DFT results

Ca2Rh2Ag (C2/m, #12)
functional: hybrid DFT (HSE06)
DOS near EF (about ±0.4 eV): 0.371 states/eV per atom

Zr2ZnIn (P4/mmm, #123)
functional: rev-vdW-DF2
DOS near EF (about ±0.4 eV): 0.829 states/eV per atom

Zr3Ta2Al (Cmmm, #65)
functional: r2SCAN+rVV10
DOS near EF (about ±0.4 eV): 1.025 states/eV per atom

L12 Ni3Co
functional: hybrid DFT (HSE06)
DOS near EF (about ±0.4 eV): 0.374 states/eV per atom
spin polarization near the Fermi level: -42.00 %
largest single-site spin moment (m_max): 2.159 μ_B
experiment: Ni3Co (Fm-3m): ordered moment = 1.9 μB (for Co, neutron diffraction)

Ba2Sr2InGa3Al4 (I4mm), +4.5% shear strain between [110] and [001]
functional: optB86b-vdW
DOS near EF (about ±0.4 eV): 0.378 states/eV per atom

Ag2W3Mo3O16 (C2, #5)
functional: DFT (r2SCAN)
DOS near EF (about ±0.4 eV): 0.176 states/eV per atom

PtPd2Al (I4/mcm)
functional: rVV10+SOC
DOS near EF (about ±0.4 eV): 0.595 states/eV per atom

Nb6CN5 (P-3m1, #164)
functional: DFT (LDA)
DOS near EF (about ±0.4 eV): 0.456 states/eV per atom